According to HSE06, Tl2Mn(H2P2O7)2·2H2O (P-1) has an electronic part of the relative permittivity (ε_el) of 2.55, a refractive index (RI) of 1.60, an optical anisotropy Δn of 0.039, a below-gap reflectance of 0.053 and an electronic polarisability of 30.9 Å³ per formula unit. According to HSE06, orthorhombic Ba2Sc2O5 (Ima2) has an electronic part of the relative permittivity (ε_el) of 3.73, a refractive index (RI) of 1.93, an optical anisotropy Δn of 0.010, a below-gap reflectance of 0.101 and an electronic polarisability of 16.7 Å³ per formula unit. At the HSE06 level, Mg2ZnCrN4 (I-42m) shows an electronic part of the relative permittivity (ε_el) of 5.87, a refractive index (RI) of 2.42, an optical anisotropy Δn of 0.258, a below-gap reflectance of 0.173 and an electronic polarisability of 13.8 Å³ per formula unit. At the HSE06 level, cubic Cs3BiO3 (P2_13) shows an electronic part of the relative permittivity (ε_el) of 3.26, a refractive index (RI) of 1.80, an optical anisotropy Δn of 0.000, a below-gap reflectance of 0.082 and an electronic polarisability of 19.5 Å³ per formula unit. According to r²SCAN, hexagonal NaBeAs (P6_3/mmc) has an electronic part of the relative permittivity (ε_el) of 7.08, an ε_ionic of 3.85, a refractive index (RI) of 2.66, an optical anisotropy Δn of 0.424, a below-gap reflectance of 0.206 and an electronic polarisability of 8.95 Å³ per formula unit. At the r²SCAN level, rhombohedral Mg2InSbO6 (R3) shows an electronic part of the relative permittivity (ε_el) of 3.71, an ε_ionic of 6.81, a refractive index (RI) of 1.93, an optical anisotropy Δn of 0.007, a below-gap reflectance of 0.100 and an electronic polarisability of 12.7 Å³ per formula unit. According to HSE06, orthorhombic NaCa4(BO3)3 (Ama2) has an electronic part of the relative permittivity (ε_el) of 2.86, a refractive index (RI) of 1.69, an optical anisotropy Δn of 0.042, a below-gap reflectance of 0.066 and an electronic polarisability of 17.6 Å³ per formula unit. At the r²SCAN level, BaZrF6 (P21/c) shows an electronic part of the relative permittivity (ε_el) of 2.49, an ε_ionic of 8.65, a refractive index (RI) of 1.58, an optical anisotropy Δn of 0.026, a below-gap reflectance of 0.050 and an electronic polarisability of 8.99 Å³ per formula unit. According to r2SCAN and r2SCAN+rVV10, Er(OH)2Cl (P21/m) has an electronic part of the relative permittivity (ε_el) of 3.32, an ε_ionic of 6.03, a refractive index (RI) of 1.82, an optical anisotropy Δn of 0.067, a below-gap reflectance of 0.085 and an electronic polarisability of 7.09 Å³ per formula unit. According to r2SCAN and r2SCAN+rVV10, orthorhombic barium hydroxide iodide (Ba(OH)I) (Pnma) has an electronic part of the relative permittivity (ε_el) of 3.42, an ε_ionic of 4.72, a refractive index (RI) of 1.85, an optical anisotropy Δn of 0.053, a below-gap reflectance of 0.089 and an electronic polarisability of 10.5 Å³ per formula unit. At the r2SCAN and r2SCAN+rVV10 level, orthorhombic ammonium tetraborohydridoaluminate (NH4Al(BH4)4) (Fddd) shows an electronic part of the relative permittivity (ε_el) of 2.42, a refractive index (RI) of 1.55, an optical anisotropy Δn of 0.068, a below-gap reflectance of 0.047, an electronic polarisability of 16.6 Å³ per formula unit and a highest longitudinal-optic (LO) polar mode frequency of 3344 1/cm. At the r2SCAN and r2SCAN+rVV10 level, monoclinic Sr4Te3Se (P2/c) shows an electronic part of the relative permittivity (ε_el) of 5.23, an ε_ionic of 5.26, a refractive index (RI) of 2.29, an optical anisotropy Δn of 0.002, a below-gap reflectance of 0.153 and an electronic polarisability of 39.5 Å³ per formula unit. According to r2SCAN and r2SCAN+rVV10, monoclinic BiN2F3 (P2_1/m) has an electronic part of the relative permittivity (ε_el) of 2.39, an ε_ionic of 6.78, a refractive index (RI) of 1.55, an optical anisotropy Δn of 0.167, a below-gap reflectance of 0.046 and an electronic polarisability of 7.92 Å³ per formula unit. According to r²SCAN, Dion–Jacobson layered perovskite CsBa2Nb3O10 has an electronic part of the relative permittivity (ε_el) of 4.40, an ε_ionic of 127, a refractive index (RI) of 2.10, an optical anisotropy Δn of 0.169, a below-gap reflectance of 0.126 and an electronic polarisability of 31.7 Å³ per formula unit. At the HSE06 level, monoclinic Mg2(AsO4)F (Cc) shows an electronic part of the relative permittivity (ε_el) of 2.58, a refractive index (RI) of 1.61, an optical anisotropy Δn of 0.027, a below-gap reflectance of 0.054 and an electronic polarisability of 7.69 Å³ per formula unit. According to r2SCAN and HSE06, hexagonal Er3NiGaS7 (P6_3) has an electronic part of the relative permittivity (ε_el) of 6.59, an ε_ionic of 8.36, a refractive index (RI) of 2.57, an optical anisotropy Δn of 0.061, a below-gap reflectance of 0.193 and an electronic polarisability of 37.0 Å³ per formula unit. According to HSE06, rhombohedral calcium nitride bromide (Ca2NBr) (R-3m) has an electronic part of the relative permittivity (ε_el) of 4.38, a refractive index (RI) of 2.09, an optical anisotropy Δn of 0.014, a below-gap reflectance of 0.125 and an electronic polarisability of 10.3 Å³ per formula unit. According to r²SCAN, LiCaN (Pnma) has an electronic part of the relative permittivity (ε_el) of 5.28, an ε_ionic of 6.83, a refractive index (RI) of 2.30, an optical anisotropy Δn of 0.073, a below-gap reflectance of 0.155 and an electronic polarisability of 5.95 Å³ per formula unit. At the r²SCAN level, trigonal SrAl2Ge2O8 (P-3) shows an electronic part of the relative permittivity (ε_el) of 2.63, an ε_ionic of 4.18, a refractive index (RI) of 1.62, an optical anisotropy Δn of 0.000, a below-gap reflectance of 0.056 and an electronic polarisability of 16.0 Å³ per formula unit. At the r²SCAN level, HfZrSi2O8 (I-4m2) shows an electronic part of the relative permittivity (ε_el) of 3.79, an ε_ionic of 8.20, a refractive index (RI) of 1.95, an optical anisotropy Δn of 0.052, a below-gap reflectance of 0.103 and an electronic polarisability of 15.0 Å³ per formula unit. According to r²SCAN, orthorhombic caesium aluminium hydride (CsAlH4) (Pnma) has an electronic part of the relative permittivity (ε_el) of 2.50, an ε_ionic of 3.59, a refractive index (RI) of 1.58, an optical anisotropy Δn of 0.004, a below-gap reflectance of 0.051 and an electronic polarisability of 9.42 Å³ per formula unit. According to HSE06, Lu3ScO6 (R-3) has an electronic part of the relative permittivity (ε_el) of 3.68, a refractive index (RI) of 1.92, an optical anisotropy Δn of 0.019, a below-gap reflectance of 0.099 and an electronic polarisability of 15.1 Å³ per formula unit. At the HSE06 level, BaCoRhO6 (P1) shows an electronic part of the relative permittivity (ε_el) of 8.92, a refractive index (RI) of 2.99, an optical anisotropy Δn of 1.452, a below-gap reflectance of 0.248 and an electronic polarisability of 22.0 Å³ per formula unit. As measured, Ni3(PO4)2·8H2O (C2/m) has a refractive index of 1.63 (at 589 nm, least principal value). At the r2SCAN+U+rVV10 and HSE06 level, monoclinic Ni3(PO4)2·8H2O (C2/m) shows an electronic part of the relative permittivity (ε_el) of 2.67, an ε_ionic of 2.84, a refractive index (RI) of 1.64, an optical anisotropy Δn of 0.054, a below-gap reflectance of 0.058 and an electronic polarisability of 24.3 Å³ per formula unit. At the HSE06 level, tetragonal Chinese purple (BaCuSi2O6) (I4/mmm) shows an electronic part of the relative permittivity (ε_el) of 2.85, a refractive index (RI) of 1.69, an optical anisotropy Δn of 0.086, a below-gap reflectance of 0.066 and an electronic polarisability of 12.7 Å³ per formula unit. According to r²SCAN, LiMgAl3H12 (P21/c) has an electronic part of the relative permittivity (ε_el) of 2.80, an ε_ionic of 3.07, a refractive index (RI) of 1.67, an optical anisotropy Δn of 0.006, a below-gap reflectance of 0.064 and an electronic polarisability of 18.7 Å³ per formula unit. According to HSE06, cubic potassium hexabromoselenate(IV) (K2SeBr6) (Fm-3m) has an electronic part of the relative permittivity (ε_el) of 4.36, a refractive index (RI) of 2.09, an optical anisotropy Δn of 0.000, a below-gap reflectance of 0.124 and an electronic polarisability of 35.0 Å³ per formula unit. According to HSE06, monoclinic FeSn2(BO3)2 (C2/m) has an electronic part of the relative permittivity (ε_el) of 4.47, a refractive index (RI) of 2.12, an optical anisotropy Δn of 0.210, a below-gap reflectance of 0.128 and an electronic polarisability of 18.1 Å³ per formula unit. At the r2SCAN+U and HSE06 level, monoclinic Ti3V5O16 (Cm) (remark: has imaginary modes) shows an electronic part of the relative permittivity (ε_el) of 5.78, a refractive index (RI) of 2.40, an optical anisotropy Δn of 0.192, a below-gap reflectance of 0.170, an electronic polarisability of 38.5 Å³ per formula unit and a highest longitudinal-optic (LO) polar mode frequency of 787 1/cm. At the HSE06 level, monoclinic NaBaBO3 (C2/m) shows an electronic part of the relative permittivity (ε_el) of 2.87, a refractive index (RI) of 1.69, an optical anisotropy Δn of 0.049, a below-gap reflectance of 0.066 and an electronic polarisability of 7.42 Å³ per formula unit. As measured, CdSnP2 (I-42d) has an electronic permittivity of 10 (chalcopyrite, 300 K, unpolarized, infrared) and a refractive index of 3.1 (chalcopyrite, at 1600 nm). According to r2SCAN and r2SCAN+rVV10, chalcopyrite cadmium tin diphosphide has an electronic part of the relative permittivity (ε_el) of 10.6, an ε_ionic of 2.68, a refractive index (RI) of 3.26, an optical anisotropy Δn of 0.045, a below-gap reflectance of 0.281 and an electronic polarisability of 18.4 Å³ per formula unit. At the r²SCAN level, MgNb2S4 (Pnnm) shows an electronic part of the relative permittivity (ε_el) of 11.9, an ε_ionic of 2.01, a refractive index (RI) of 3.44, an optical anisotropy Δn of 1.257, a below-gap reflectance of 0.302 and an electronic polarisability of 23.7 Å³ per formula unit.